band alignment (HSE06, as a correction to r2SCAN+rVV10) predicts that the (001) facet of orthorhombic WKCsS4 in No. 62 (against: water) has a HSE06 driving force for photocatalytic H₂ evolution at pH 7 of 1.04 eV, a depth of the valence band edge below the water oxidation level at pH 7 with the HSE06 hybrid functional of 0.42 eV and a lower of the HER and OER driving forces at pH 7 for the most stable facet (HSE06) of 0.42 eV. band alignment (HSE06, as a correction to r2SCAN+rVV10) gives the (010) facet of orthorhombic CdBaSiSe4 in No. 23 a HSE06 driving force for photocatalytic H₂ evolution at pH 7 of 0.68 eV, a depth of the valence band edge below the water oxidation level at pH 7 with the HSE06 hybrid functional of 0.94 eV and a lower of the HER and OER driving forces at pH 7 for the most stable facet (HSE06) of 0.68 eV.